1. monoclinic Zr₂TiN₃ [P2/m]: r²SCAN density of electronic states g(E) within roughly 0.4 eV on either side of the Fermi level 0.383 states/eV per atom
2. hexagonal AlCu [P6̄m2]: GGA-PBEsol (remark: doubtful) density of electronic states g(E) within roughly 0.4 eV on either side of the Fermi level 0.229 states/eV per atom
3. SnSi5C4Ge2 [P3m1]: GGA-PBEsol density of electronic states g(E) within roughly 0.4 eV on either side of the Fermi level 0.154 states/eV per atom
4. C15 ScAl₂, neutral Al-on-Sc antisite (Al_Sc), supercell of 24 atoms: r²SCAN density of electronic states g(E) within roughly 0.4 eV on either side of the Fermi level 0.472 states/eV per atom
5. monoclinic Au₄Pb₂As₃Sb [Cm]: GGA-PBE density of electronic states g(E) within roughly 0.4 eV on either side of the Fermi level 0.415 states/eV per atom
6. tetragonal CoNiCu₂ [P4mm], at a (001) biaxial strain of -3.6%: r²SCAN density of electronic states g(E) within roughly 0.4 eV on either side of the Fermi level 0.644 states/eV per atom, spin polarisation in the vicinity of the Fermi level -55.66 %, max. atomic spin moment m_s 1.851 μB
7. tetragonal Mn₂Al₂PbGe [P4mm]: PBE+rVV10L density of electronic states g(E) within roughly 0.4 eV on either side of the Fermi level 0.545 states/eV per atom, spin polarisation in the vicinity of the Fermi level -44.65 %, max. atomic spin moment m_s 1.745 μB
8. monoclinic RhPtNiAl₃ [C2], substitutional Ag on the Ni site (Ag_Ni), 1-in-4 replacement: GGA-PBEsol density of electronic states g(E) within roughly 0.4 eV on either side of the Fermi level 0.423 states/eV per atom
9. Pd2Si [P31m], Ag substituting for Pd (4-fold site), 1 in 18: GGA-PBEsol density of electronic states g(E) within roughly 0.4 eV on either side of the Fermi level 0.165 states/eV per atom
10. monoclinic TaMo₂Cu₂Al₆ [Cm], neutral Cu-on-Al antisite (Cu_Al) (next to 5 Al, 3 Cu, 2 Mo and 2 Ta), supercell of 33 atoms: r²SCAN density of electronic states g(E) within roughly 0.4 eV on either side of the Fermi level 0.454 states/eV per atom
11. trigonal WMoN₂ [P3̄m1], substitutional Nb on the W site (Nb_W), 1-in-9 replacement: r²SCAN density of electronic states g(E) within roughly 0.4 eV on either side of the Fermi level 0.434 states/eV per atom
12. monoclinic AgCuAl₂ [P2/m], substitutional Ge on the Al site (Ge_Al) (next to 2 Ag, 6 Al and 4 Cu), ε_biaxial = +2.4%, strain plane (001) in the ordered-cell basis, Ge doping level 6.25%: PBE+D3(BJ) density of electronic states g(E) within roughly 0.4 eV on either side of the Fermi level 0.332 states/eV per atom
13. orthorhombic NbWV₂O₈ [Cmm2], neutral W-on-vanadium antisite (W_V) (site 1 of 2), supercell of 24 atoms: GGA-PBEsol density of electronic states g(E) within roughly 0.4 eV on either side of the Fermi level 0.406 states/eV per atom, spin polarisation in the vicinity of the Fermi level 7.91 %, total magnetic moment per cell 3.694 μB, max. atomic spin moment m_s 1.497 μB
14. tetragonal AuAgSb [P4/nmm]: LDA density of electronic states g(E) within roughly 0.4 eV on either side of the Fermi level 0.300 states/eV per atom
15. monoclinic Zr₃NbW₂N₆ [Cm]: optB88-vdW density of electronic states g(E) within roughly 0.4 eV on either side of the Fermi level 0.358 states/eV per atom
16. Ga3PAsSb [P3m1], neutral Ga vacancy (next to 3 P and 1 Sb), 24-atom cell: GGA-PBEsol density of electronic states g(E) within roughly 0.4 eV on either side of the Fermi level 0.146 states/eV per atom